{"compound": "bare Ru(0001) slab", "system": "surface Ru atom (bonded to 9 Ru, and to I of the adsorbate; level with the adsorbate-free surface's top heavy atom; one of 9 alike) beside reacted TiI4 (split into I3Ti (on Ru) and I (on Ru)), coverage 0.99 × 10¹⁴ cm⁻²", "method": "r2SCAN on r2SCAN+rVV10 geometries", "remark": "other products may be lower", "Ru Bader charge (ground state) [e]": -0.01, "net Bader charge of the core-ionized ruthenium atom, core-hole charge included [e]": -0.28, "range of initial-state Ru 3d5/2 core-level shifts among like atoms (max − min) [eV]": 0.13}
{"compound": "bare, unpassivated (110) RuAl", "system": "surface Ru atom (bonded to 6 Al and 4 Ru, and to N of the adsorbate; 0.2 Å above the adsorbate-free surface's top heavy atom; one of 2 alike) beside intact adsorbed Zr(NMe2)4, coverage 1.00 × 10¹⁴ cm⁻²", "method": "r2SCAN on r2SCAN+rVV10 geometries", "Ru Bader charge (ground state) [e]": -1.55, "net Bader charge of the core-ionized ruthenium atom, core-hole charge included [e]": -1.41}